r2SCAN meta-GGA run on CuAg3 [C2/m] finished: imaginary part of the interband dielectric function at 0.5 eV = 24, imaginary part of the interband dielectric function at 0.75 eV = 9.0, imaginary part of the interband dielectric function at 1 eV = 3.4, imaginary part of the interband dielectric function at 1.25 eV = 1.8, imaginary part of the interband dielectric function at 1.5 eV = 1.0, imaginary part of the interband dielectric function at 2 eV = 1.3